* one additional He atom incorporated in an amorphous Ti42Si8N50 matrix, saddle point that sets the percolation threshold energy in one cell, nearby Ti at 1.88, 1.96 and 2.07 Å: r2SCAN meta-GGA (remark: a learned potential made the glass) Bader charge of He -0.12 e, rough partial volume of He 6.6 Å³, largest displacement of a host atom (one of Si) 0.44 Å
* cobalt (Co) (No. 194), point defect He_i, ferromagnetic state, another low-lying configuration, 4-fold Co-coordinated He, offset by 1.39 Å from the nearest ideal Co position: RPBE Bader charge of He -0.13 e, Bader volume of He 3.6 Å³, magnetic moment of He 0.02 μB, change in total magnetic moment from the perfect crystal -0.2 μB